DFT results

1. low-density amorphous InGaZnO4 (mass density 5.24 g/cm³) containing an O_i defect, at a site where it rests at charge 0 as a peroxide ion, with O bonded to Ga at 1.94 Å, Ga at 1.97 Å, and O bonded to Zn at 1.97 Å, In at 2.34 Å, Fermi level at the conduction band minimum, against ½O2: HSE (remark: a learned potential made the glass; not checked against measurements, and a related check on crystals missed; a single hole may be bound too weakly; one site in one model; includes a lasting rearrangement of the glass) formation energy in charge state -1 0.19 eV
2. CH3C(CH)CH3(ads) on Rh(111): optB88-vdW//rev-vdW-DF2 (remark: the same calculation in rev-vdW-DF2 missed its lab check) formation energy referenced to gas-phase CH4 and H2 2.44 eV